hafnium-doped wurtzite Al₀.₇₅Sc₀.₂₅N (6.25% of the cation sites) with 2.08% compensating cation vacancies, (0001) layer, -3% biaxial strain, one quasi-random Al₃₂Sc₁₂Hf₃N₄₈ structure, lowest polarization-inversion path found with no constraint on the path, 48 formula units / r2SCAN+rVV10 / average volume per cation in the transition-state structure 22.75 Å³ / ratio of lattice constants c/a at the transition state 1.641 / calculated VBM–CBM gap (at the transition state) 2.85 eV
Sr-doped ferroelectric HfO₂ (Pca21, 6.25% cation substitution, 3.12% of O sites vacant for charge compensation) with dopants filling adjacent (001) cation planes one after another, crossing pathway (O through the cation planes, via Pbcm), uniform ferroelectric switching in a Hf₃₀Sr₂O₆₂ supercell at zero stress / r2SCAN+rVV10 / average volume per cation in the transition-state structure 32.97 Å³ / calculated VBM–CBM gap (at the transition state) 3.83 eV
polar orthorhombic (Pca21) Hf0.5Zr0.5O2 with Al on 6.25% of the cation sites, Ti on 3.12% of the cation sites and compensating vacancies on 1.56% of the O sites, stress-free, one quasi-random Zr15Hf14Al2TiO63 cell, uniform polarization reversal with the polar and spacer layers swapping roles / r2SCAN+rVV10 / average volume per cation in the transition-state structure 33.18 Å³ / calculated VBM–CBM gap (at the transition state) 3.53 eV
polar o-HfO₂ with 12.5% of the cations replaced by Ce, (111)-oriented film at +2% epitaxial strain, biaxial, one Hf₂₈Ce₄O₆₄ special quasirandom structure, uniform switching through the t-phase / r2SCAN+rVV10 / average volume per cation in the transition-state structure 34.65 Å³ / calculated VBM–CBM gap (at the transition state) 2.45 eV
lutetium-doped ZrO₂ in the polar Pca2_1 phase, Lu on 6.25% of cation sites with compensating V_O on 1.56% of O sites, (111) layer, +2% biaxial strain, one quasi-random Zr₃₀Lu₂O₆₃ structure, lowest polarization-inversion path found with no constraint on the path, 32 formula units / r2SCAN+rVV10 / average volume per cation in the transition-state structure 34.63 Å³ / calculated VBM–CBM gap (at the transition state) 4.11 eV
V/N co-substituted polar orthorhombic ZrO₂, V at 3.12% of the cation sublattice and N at 1.56% of the anion sublattice, fully relaxed at zero stress, one Zr₃₁VO₆₃N special quasirandom structure, uniform switching path that exchanges the polar and spacer layers / r2SCAN+rVV10 / average volume per cation in the transition-state structure 33.96 Å³ / calculated VBM–CBM gap (at the transition state) 2.83 eV
antipolar Pbca-HfO₂ with 6.25% of the host cations replaced by tin, in-plane cell vectors of the polar phase's (111) plane scaled by 0% biaxial strain, own orientation of lowest energy, one special quasi-random Hf₃₀Sn₂O₆₄ cell / r2SCAN+rVV10 / volume per cation 32.97 Å³ / σin-plane, mean (+ tensile, − compressive) 1.2 GPa
polar orthorhombic (Pca21) ZrO2 with In on 6.25% of the cation sites and compensating vacancies on 1.56% of the O sites, (111) film at +2% biaxial strain, one quasi-random Zr30In2O63 cell, uniform polarization reversal with the polar and spacer layers swapping roles / r2SCAN+rVV10 / average volume per cation in the transition-state structure 34.64 Å³ / calculated VBM–CBM gap (at the transition state) 4.03 eV
Al,Nb-codoped polar orthorhombic HfO₂ (Pca2₁) with 6.25% Al and 6.25% Nb on the cation sites, (001)-oriented film at 0% epitaxial strain, biaxial, one Hf₂₈Al₂Nb₂O₆₄ special quasirandom structure, uniform switching through the t-phase / r2SCAN+rVV10 (remark: the tetragonal structure is distorted) / average volume per cation in the transition-state structure 32.90 Å³ / calculated VBM–CBM gap (at the transition state) 3.73 eV
polar orthorhombic (Pca21) Hf0.5Zr0.5O2 with Al on 6.25% of the cation sites and H on 3.12% of the anion sites, stress-free, one quasi-random Hf15Zr15Al2O62H2 cell, lowest unconstrained path found for polarization reversal in 32 formula units / r2SCAN+rVV10 / average volume per cation in the transition-state structure 33.24 Å³ / calculated VBM–CBM gap (at the transition state) 4.42 eV
wurtzite ZnO with Y on 8.33% of the cation sites and compensating vacancies on 4.17% of the cation sites, stress-free, one quasi-random Zn42Y4O48 cell, lowest unconstrained path found for polarization reversal in 48 formula units / r2SCAN+rVV10 / average volume per cation in the transition-state structure 24.28 Å³ / ratio of lattice constants c/a at the transition state 1.617 / calculated VBM–CBM gap (at the transition state) 1.43 eV
antipolar Pbca phase of HfO₂ with Ga and V substituted on 9.38% and 9.38% of the cation sites, respectively, relaxed lattice parameters and positions (zero stress), one Hf₂₆Ga₃V₃O₆₄ SQS, no configurational averaging / r2SCAN+rVV10 / volume per cation 32.03 Å³
ferroelectric orthorhombic Hf₀.₅Zr₀.₅O₂ (space group Pca21) with 3.12% of the anion sites occupied by Se, σ = 0, Hf₁₆Zr₁₆O₆₂Se₂ SQS (one configuration), homogeneous P reversal through P4_2/nmc / r2SCAN+rVV10 (remark: the tetragonal structure is distorted) / average volume per cation in the transition-state structure 35.07 Å³ / calculated VBM–CBM gap (at the transition state) 2.67 eV
antipolar Pbca phase of HfO₂ with Al and V substituted on 6.25% and 6.25% of the cation sites, respectively, relaxed lattice parameters and positions (zero stress), one Hf₂₈Al₂V₂O₆₄ SQS, no configurational averaging / r2SCAN+rVV10 / volume per cation 32.08 Å³
wz-AlN:Ca,Sn with 25% Ca and 25% Sn as percentages of all cation sites, stress-free, one Al₂₄Ca₁₂Sn₁₂N₄₈ SQS, homogeneous ferroelectric reversal along the path through the layered-hexagonal nonpolar reference / r2SCAN+rVV10 / average volume per cation in the transition-state structure 24.94 Å³ / ratio of lattice constants c/a at the transition state 1.275 / calculated VBM–CBM gap (at the transition state) 0.74 eV
Sc,V-codoped polar orthorhombic Hf₀.₅Zr₀.₅O₂ (Pca2₁) with 9.38% Sc and 9.38% V on the cation sites, zero pressure, single Hf₁₃Zr₁₃Sc₃V₃O₆₄ SQS realization, uniform (no nucleation or domain walls) switching via Pbcm with through-plane O displacement past the cations / r2SCAN+rVV10 / average volume per cation in the transition-state structure 32.13 Å³ / calculated VBM–CBM gap (at the transition state) 2.04 eV